Calculated properties

| Formula | Symmetry | Case | Method | Remark | Result |
|---|---|---|---|---|---|
| hexagonal boron nitride | - | v_B–C_B, at the measured lattice, charge 0, spin 1, about Cs symmetry, nucleus: N with 1 C at 1.30 Å and 1 B at 1.45 Å, 2.77 Å from the atom with the most spin | r2SCAN on HSE06 geometries | not fully relaxed; in a test radical the isotropic part was over 25% off the all-electron value | ¹⁴N isotropic hyperfine coupling constant 41.0 MHz; ¹⁴N dipolar HFCC A_dip (A∥ = A_iso + 2A_dip) 6.16 MHz |
| gaseous WCl5(thf) | - | name: pentachloro(tetrahydrofuran)tungsten | ωB97X-D3(BJ) | - | shortest centre–ligand W–Cl bond distance 2.252 Å; longest W–Cl distance from the central atom to a ligand 2.316 Å; r(W-O) 2.153 Å; smallest Cl–W–Cl bond angle 89 deg; maximum bond angle θ(Cl-W-Cl) 176 deg; Cl-W-O bond angle (min.) 84 deg |
| bare α-Al2O3(0001) | - | reaction SiH2(NHtBu)2 → SiH2(NHtBu)* + NHtBu* (dissociative adsorption), 1.37 nm² supercell | transition-state theory on HSE06-D3(BJ)//r2SCAN+rVV10 | r2SCAN+rVV10 missed its lab check on barriers | log_10 k(100 °C) for barrier crossing by the adsorbed reactant (k in s⁻¹) 3.9; log_10 k(200 °C) for barrier crossing by the adsorbed reactant (k in s⁻¹) 5.9; log_10 k(300 °C) for barrier crossing by the adsorbed reactant (k in s⁻¹) 7.2; log_10 k(400 °C) for barrier crossing by the adsorbed reactant (k in s⁻¹) 8.1 |
| product complex for the gas-phase ligand-exchange reaction SnCl4 + Ga(CH3)3 → Sn(CH3)Cl3 + Ga(CH3)2Cl | - | S = 0 | ωB97M-V//ωB97X-D3(BJ) | not checked against measurements | ΔH_298 with respect to the isolated reactants -126.6 kJ mol⁻¹ |
| WF6 adsorbed on bare GaP(110) | - | coverage 0.80 per nm², intact | HSE06-D3//r2SCAN+rVV10 | the same calculation in r2SCAN+rVV10 missed its lab check | binding energy to the surface (negative if bound) -0.76 eV |
| SiO2 on the Si3N4 substrate | - | Si atom (bonded to 4 O at 1.66 to 1.79 Å and 1 N at 1.71 Å; bonded to the added O; 0.2 Å into the amorphous SiO2 from the interface) at interstitial O (charge -2; 0.8 Å into the amorphous SiO2 from the interface) in a stack | HSE06 hybrid DFT | one small model of the interface; atoms move off their sites | ground-state intrinsic atomic orbital (IAO) charge on the silicon atom 1.68 e |
| amorphous In-Zn-O with In:Zn = 1:2 | - | O atom (bonded to 3 In and 1 Zn at 2.05 to 2.18 Å), pristine structure from quench run 5 | r2SCAN meta-GGA | such values missed their lab check; a learned potential made the glass | C_Q(¹⁷O) 2.70 MHz; η_Q 0.81 |
| NiGe (nickel germanide) | Pnma, No. 62 | decohesion between adjacent (001) planes, structure type: MnP, cell edges: b < a < c, plane spacing at cut: 1.00 Å, termination: Ge (both sides) | r2SCAN meta-GGA | - | decohesion energy without relaxation at a separation of 0.15 Å beyond the equilibrium interplanar spacing 0.110 J/m^2; decohesion energy without relaxation at a separation of 0.3 Å beyond the equilibrium interplanar spacing 0.365 J/m^2; decohesion energy without relaxation at a separation of 0.45 Å beyond the equilibrium interplanar spacing 0.689 J/m^2; decohesion energy without relaxation at a separation of 0.6 Å beyond the equilibrium interplanar spacing 1.032 J/m^2; decohesion energy without relaxation at a separation of 0.8 Å beyond the equilibrium interplanar spacing 1.473 J/m^2; decohesion energy without relaxation at a separation of 1.05 Å beyond the equilibrium interplanar spacing 1.957 J/m^2 |
| HfZrO4 | Pc | Pt on Hf's site, polar orthorhombic phase, Hf and Zr in alternate (001) planes, charge -4, atom: Pt with 3 O at 2.03 to 2.40 Å, 1 Hf at 2.61 Å and 2 Zr at 2.73 to 2.89 Å, part of the defect | r2SCAN meta-GGA | - | net Bader charge on Pt in the ground state 0.03 e |
| IrF3* → IrF2* + F* on Ir(100) | - | - | r2SCAN+rVV10//rev-vdW-DF2 | this method puts whole depositions too far uphill | surface reaction energy ΔE, each adsorbate in its own cell -0.45 eV |
| a-InGaZnO (In:Ga:Zn = 5:1:3) | - | O atom (of those within 4 Å) whose 1s level changes most at interstitial H (charge -1) | r2SCAN meta-GGA | such values missed their lab check; a learned potential made the glass; some sites include a lasting rearrangement of the glass; most sites probably have a lower form | average magnitude of C_Q = e²qQ/h for ¹⁷O over the 3 sites with a bonding environment of 3 In and 1 Zn 2.20 MHz; mean magnitude of the nuclear quadrupole coupling constant C_Q of ¹⁷O over the 3 sites bonded to 1 In, 1 Ga and 2 Zn 2.34 MHz |
| SiH2F2(a) → SiHF2(a) + H(a) on the Si-terminated (110) face of Mo5Si3 | - | - | r2SCAN+rVV10//rev-vdW-DF2 | not checked against measurements | surface reaction energy ΔE, each adsorbate in its own cell -0.66 eV |
| otherwise H-saturated 3C-SiC(001)-2×1 slab | - | reaction H(g) + NH2* → NH* + H2(g) (abstraction by a radical) at a surface Si atom, next to an H-covered Si atom, in-plane cell area 1.52 nm² | HSE06-D3(BJ)//r2SCAN+rVV10 | r2SCAN+rVV10 missed its lab check on barriers | E_TS relative to separated reactants 0.48 eV; E_a,rev (from adsorbed products) 0.47 eV |
| Al6Re | Cmcm | interstitial Cl | r2SCAN meta-GGA | a host atom left its site as it relaxed | Ω_rel (supercell size: 224 sites) 15.8 Å3; separation between the defect atom and its nearest Al neighbour 2.26 Å |
| shorted MIM capacitor with a wurtzite Al0.67Sc0.33N(0001) dielectric and Mo(110) electrodes | - | 8 cation planes thick, ordered alloy with zigzag chains of the rarer cation, bcc Mo strained to fit the film, abrupt single-domain model, with W in place of the metal of the electrode's first plane at its top interface | LDA on r2SCAN+rVV10 geometries | not checked against measurements; such voltages were far off in lab checks, mostly with the wrong sign | internal bias voltage at zero displacement field (top minus bottom electron barrier height) -0.01 V |
| reaction Zr(CH3CH(CH2)CH3)Cp2Cl* + H* → ZrCp2Cl* + CH3CH(CH3)CH3* on Al-terminated D023-ZrAl3(110) | - | - | harmonic transition-state theory on rev-vdW-DF2 | this method missed its lab check on barriers; the saddle is only one stage's, and another may be higher; DFT didn't follow the whole path | log10 of the forward reaction rate per site in s⁻¹ at unit coverages and 200 °C -0.7; log10 of the forward reaction rate per site in s⁻¹ at unit coverages and 300 °C 1.7; log10 of the forward reaction rate per site in s⁻¹ at unit coverages and 400 °C 3.4; log10 k_b (s⁻¹ per site, unit coverages) at 300 °C -7.3 |
| a single Zn adatom on bare NiSi(010), in the setting Pnma, whose b is the shortest axis | - | - | rev-vdW-DF2 | the same calculation in r2SCAN+rVV10 missed its lab check on barriers; probably depends on the cell's size; the thin slab distorts; the surface is metastable, as it has a lower form | E_a for hopping along the fast-diffusion direction 0.289 eV; hopping diffusion barrier along the second easiest direction 0.831 eV |
| amorphous In-Ga-Zn oxide (In:Ga:Zn = 3:1:1) | - | O atom (neighbours Zn at 1.96 Å (which has 4 O), In at 2.13 Å (6 O), In at 2.13 Å (6 O), In at 2.18 Å (6 O)), defect-free, quenched sample 6, 1 eV broadening, energy scale calibrated to ZnO's measured peak | r2SCAN with half a core hole | such values missed their lab check; a learned potential made the glass | O K-edge onset energy (σ = 0.25 Mb) 531.84 eV; O K-edge XAS intensity-weighted average energy (IWAE, 528–548 eV) 538.83 eV; O K-edge XAS peak position (1st of 2 peaks) 533.7 eV; O K-edge XAS peak position (peak 2 of 2) 539.6 eV |
| AlN (aluminum nitride) | - | Li_Al defect, charge -1, spin 1/2, about C3v symmetry, nucleus: N with 3 Al at 1.82 to 1.85 Å and 1 Li at 1.95 Å, 3.34 Å from the atom with the most spin, mean of 3 alike | r2SCAN on HSE06 geometries | - | N↑ − N↓ in the atom's Voronoi cell 0.047 electrons |
| zircon-type hafnium silicate | - | v_O–La_Hf, most stable geometry for each charge state | HSE06 hybrid DFT | the supercell may bias an open shell's anisotropy; not checked against measurements | formation energy relative to the unstrained crystal at -1.5% hydrostatic volume strain, charge -2, Fermi energy at the valence band edge 303 meV; formation energy relative to the unstrained crystal at +1.5% hydrostatic volume strain, charge -2, Fermi energy at the valence band edge -316 meV; formation energy at -2% (001) biaxial strain relative to the unstrained crystal, charge state -2, Fermi level at the valence band maximum 383 meV; formation energy at +2% (001) biaxial strain relative to the unstrained crystal, charge state -2, Fermi level at the valence band maximum -420 meV; ΔE_form (-1% strain, uniaxial stress ∥ [100], q = -2, E_F at VBM, most stable orientation) 41 meV; ΔE_form (+1% strain, uniaxial stress ∥ [100], q = -2, E_F at VBM, most stable orientation) -146 meV |
| HfO2 in the antipolar Pbca structure, dual-substituted on the cation sublattice with 6.25% Mg and 12.5% Ta | - | unstressed, disorder represented by a single Hf26Ta4Mg2O64 quasirandom cell | r2SCAN+rVV10 | - | average effective coordination number of O 3.4; mean O bond length 2.116 Å |
| gaseous Nb(iPr)F4 | - | name: tetrafluoro(isopropyl)niobium | binary-encounter-Bethe (BEB) theory on Hartree-Fock orbitals with an ωB97M-V threshold | not checked against measurements | total ionization cross section at an incident electron energy of 100 eV 14.2 Å²; total ionization cross section at an incident electron energy of 200 eV 12.5 Å²; total ionization cross section at an incident electron energy of 500 eV 7.92 Å²; total ionization cross section at an incident electron energy of 1000 eV 4.97 Å² |
| amorphous In-Ga-Zn oxide (In:Ga:Zn = 3:2:1) | - | Zn atom (bonded to 5 O; 3.16 Å from the defect) at interstitial H (charge +1; as a hydroxyl; nearest metals Ga at 2.5 Å, In at 2.6 Å, In at 2.7 Å, In at 2.8 Å and In at 2.8 Å) | r2SCAN meta-GGA | such values missed their lab check; a learned potential made the glass; the sign means little, as η is near 1 | ⁶⁷Zn quadrupole coupling constant (C_Q) -14.2 MHz; η_Q 0.95 |
| Co_4/β-Si3N4(10-10) with surface NH2 and NH densities of 4.5 and 4.5 nm⁻², respectively | - | lowest-lying isomer found, unreacted with the support | DFT (PBEsol) | the same calculation in r2SCAN+rVV10 missed its lab check; may include a change of the surface itself; an atom lies within the surface | energy released per atom when isolated adatoms aggregate into the cluster (positive if exothermic) 2.07 eV; energy cost of splitting off one atom as an isolated adatom 2.51 eV |
| HfO2 on GaN(0001) | - | N dangling bond (backed by three Ga) (charge -1; 1.1 Å into the GaN from the interface at the N face (000-1) of GaN; nearest its centre are N at 0.0 Å, Ga at 1.8 Å and Ga at 1.9 Å) in a stack | PBEsol on HSE06 geometries | atoms' shifts narrowly missed their lab check; one small model of the interface | defect-induced N 1s XPS binding energy shift in the initial-state approximation for an atom located 3.1 Å from the center of the defect, ranked 2nd of the 3 types there in descending order of value -0.34 eV; defect-induced N 1s core-level binding energy shift (initial-state approximation, single atom at 3.1 Å from the defect centre, highest-valued of 3 groups there) -0.15 eV; defect-induced chemical shift of the nitrogen 1s binding energy (initial state, one atom, lower-valued of 2 environments at 3.2 Å from the defect centre) -0.37 eV; average initial-state N 1s BE shift due to the defect for the 2 atoms in the higher-valued of 2 groups 3.2 Å from its center -0.26 eV; defect-induced initial-state N 1s core-level shift for one atom 3.3 Å from the defect center -0.23 eV; defect-induced initial-state Hf 4f core-level shift for one atom 3.4 Å from the defect center -0.11 eV |
| α-cristobalite SiO2(101) with 4.9 single silanols per nm² | - | adsorbed product of the step O-H* + SbBr3 → O-SbBr2* + HBr, coverage 0.61 per nm² | r2SCAN on r2SCAN+rVV10 geometries | the product may have lower forms | change in the vacuum energy level from the adsorbate-free to the adsorbate-covered surface 0.09 eV |
| zinc-blende GaAs | F-43m | interstitial Fe, charge +1, spin 3/2, about C3v symmetry, nucleus: Ga with 4 As at 2.39 to 2.50 Å and 1 Fe at 2.62 Å, 2.62 Å from the atom with the most spin | HSE06 hybrid DFT | - | N↑ − N↓ in the atom's Voronoi cell -0.001 electrons; site-projected net spin of s character (PAW sphere) -0.004 electrons; site-projected net spin of p character (PAW sphere) -0.003 electrons; atomic d spin population ρ_d (PAW sphere) 0.007 electrons |
| H2O adsorbed on Rh(211) precovered with 1.7 acac per nm² | - | 1.78 nm² cell, acac: acetylacetonate | rev-vdW-DF2 | this method missed its lab check on clean surfaces; the clean surface's cell may differ in width | E_ads − E_ads(clean surface), positive if weaker -0.23 eV |
| p(2×2)-reconstructed Ge(100) slab (initially adsorbate-free, tilted dimers) with HCl added at an areal density of 3.1 nm⁻² | - | recoil ejection of GeCl from the surface, GeCl with 3 Ge-Ge bonds to the surface given a translational kick straight out along the normal, its Ge starting 2.03 Å under the highest atom, in a 1.28 nm² cell at 0 K | r2SCAN+rVV10 on r2SCAN geometries | the same calculation in r2SCAN missed its lab check on differences between elements' cohesive energies | single-point removal energy of neutral GeCl with no geometry optimization 5.33 eV |
| InSb (indium antimonide) | - | Br_Sb defect, at the chemical-potential limit giving the lowest formation energy, Δμ(Br) = -1.27 eV, Δμ(Sb) = -0.2 eV (elemental references) | r2SCAN+rVV10 with HSE06 band edges | an unsure finite-size correction; not checked against measurements | defect formation energy ΔH_D,q (q = +2, E_F = E_V) 0.51 eV; formation energy with the Fermi level at midgap 0.87 eV |
| pristine amorphous InGaZnO4 surface | - | one impact of a neutral 25 eV H atom, normally incident, aim offset 0.1 Å from the highest In atom, line passing O (at the top) at 1.69 Å and In (1.2 Å below the top) at 0.10 Å, slab 0 K, depth origin at the host's highest atom, increasing downward, negative above | r2SCAN molecular dynamics | the pseudopotentials make the closest collision's repulsion too high; one trajectory, not a mean; a learned potential made the glass | nearest-neighbor distance d_NN of the projectile at 0.1 fs 2.86 Å; nearest-neighbor distance d_NN of the projectile at 1 fs 2.39 Å; nearest-neighbor distance d_NN of the projectile at 1.9 fs 1.99 Å; nearest-neighbor distance d_NN of the projectile at 2.9 fs 1.60 Å; nearest-neighbor distance d_NN of the projectile at 3.8 fs 0.98 Å; nearest-neighbor distance d_NN of the projectile at 4.4 fs 0.82 Å |
| gaseous GeH3(NMe2) | - | name: (dimethylamino)germane | binary-encounter-Bethe (BEB) theory on G0W0 levels//ωB97X-D3(BJ) | not checked against measurements | incident electron energy at maximum ionization cross section 69 eV |